First-principles data

α-cristobalite SiO$_{2}$(101) surface with 4.9 single silanol groups per nm², C atom (in C6H18N3Si; bonded to 3 H and N; one of 6 alike) of the adsorbed product of the step O-H* + SiH(NMe2)3 → O-Si(NMe2)3* + H2, adsorbate coverage of 0.61 per nm² / HSE06 ΔSCF on r²SCAN+rVV10 geometries (remark: not checked against measurements; the product may have lower forms) / C 1s core-level shift (CLS) referenced to C with 3 H and one N as bonded neighbors in the free tris(dimethylamino)silane (3DMAS) molecule: 0.06 eV
amorphous Al$_{2}$O$_{3}$ with 7.2 OH groups/nm², C atom (in C11H24N3Zr; bonded to H, 2 C and Zr; one of 5 alike) of reacted ZrCp(NMe2)3 (turned into C11H24N3Zr (with H from the slab, on O)), adsorbate coverage of 0.45 per nm² / HSE06 ΔSCF on r²SCAN+rVV10 geometries (remark: not checked against measurements; one small patch, and a learned potential made the glass; the surface is metastable, as it has a lower form; other products may be lower) / C 1s ΔBE relative to C bonded to H, 2 C and Zr in gaseous CpZr(NMe2)3: 0.54 eV
fluorinated monoclinic HfO$_{2}$(001) surface with 7.6 bridging F atoms per nm², C atom (bonded to 2 C and N) of intact adsorbed aniline, adsorbate coverage of 0.95 per nm² / HSE06 ΔSCF on r²SCAN+rVV10 geometries (remark: not checked against measurements; one of several forms of this termination; the surface is metastable, as it has a lower form) / C 1s binding energy shift vs. C bound to N and 2 C in gaseous aniline: 0.05 eV
amorphous Si3N4 with 4.3 F and 4.3 NH per nm², C atom (bonded to 3 H and Ga; one of 3 alike) of intact adsorbed GaMe3, coverage 0.86 per nm² / HSE06 ΔSCF on r²SCAN+rVV10 geometries (remark: not checked against measurements; one small patch, and a learned potential made the glass; the surface is metastable, as it has a lower form) / ΔE$_{B}$(C 1s) relative to gas-phase TMGa (C bound to 3 H and Ga): -1.65 eV